First-principles data

Calculations on Ni5Al [P-62m] with DFT-r2SCAN yield a magnetic moment of 0.34 μB/atom.
With PET-MAD-S 1.6 (machine-learned potential), we obtain for a Sn atom occupying a Si lattice site (6-fold site) in triclinic SrAu3Si2 [P-1, #2] (substitution level 1/8) a substitution energy of -0.06 eV.